wurtzite beryllia [P6₃mc, No. 186], -3% [0001] uniaxial strain; DFT-PBEsol; mean transverse normal strain 0.547 %